formula; symmetry; system; method; theoretical bandgap [eV]
CsBH4; No. 216; -; HISS; 7.49
PdMg5(110) surface; No. 123; 9.1 Å thick film; DFT-PBEsol; 0.00